Calculated properties

- hexagonal NbTaSe2Te2 in P-6m2, #187, In atom occupying a Nb lattice site (InNb), dopant: In, 11.1%: PBE+D3(BJ) density of states within about 0.4 eV of the Fermi level 0.647 states/eV per atom
- half-Heusler MnNiSb in F-43m, #216, Pb atom occupying a Sb lattice site (PbSb), 1 out of 8: DFT (LDA) density of states within about 0.4 eV of the Fermi level 0.309 states/eV per atom, spin polarisation near the Fermi level 66.50 %, net spin moment of the cell 31.01 μB, largest spin moment on one atom 3.883 μB
- HfTaSe4 in P-3m1, Nb substituting for Ta, 1 in 4: r2SCAN+rVV10 density of states within about 0.4 eV of the Fermi level 0.329 states/eV per atom
- monoclinic ordered Si0.5Sn0.5 in Cm, #8: revPBE+D3(BJ) density of states within about 0.4 eV of the Fermi level 0.067 states/eV per atom
- quaternary Heusler MnCoNiSn in F-43m, neutral Ni-on-Mn antisite, 32-atom cell: DFT (PBE) density of states within about 0.4 eV of the Fermi level 0.737 states/eV per atom, spin polarisation near the Fermi level -34.04 %, net spin moment of the cell 37.27 μB, largest spin moment on one atom 3.434 μB
- hexagonal VZnLi2O4 in P-6m2, #187: LDA+U density of states within about 0.4 eV of the Fermi level 0.091 states/eV per atom
- cubic selenium (Se) in Pm-3m, #221: r2SCAN+D3(BJ) density of states within about 0.4 eV of the Fermi level 0.486 states/eV per atom
- trigonal Al2Co in P-3m1, #164: DFT (PBE) density of states within about 0.4 eV of the Fermi level 0.728 states/eV per atom, spin polarisation near the Fermi level -41.51 %, largest spin moment on one atom 1.433 μB
- tetragonal lithium iron arsenide (LiFeAs) in P4/nmm, #129: DFT (PBE) density of states within about 0.4 eV of the Fermi level 0.623 states/eV per atom, largest spin moment on one atom 0.376 μB
- cubic Hf4CN3 in Pm-3m, #221: AM05 density of states within about 0.4 eV of the Fermi level 0.279 states/eV per atom
- InZr2C MAX phase, neutral N interstitial (N_i), 32 atoms per supercell: DFT (PBEsol) density of states within about 0.4 eV of the Fermi level 0.361 states/eV per atom
- Nb2SSe3 in P3m1, P substituting for S, 1 in 4: GFN1-xTB (tight binding) (remark: doubtful: it relaxed to a cell whose proportions differ from the given one's by over 8%) density of states within about 0.4 eV of the Fermi level 0.956 states/eV per atom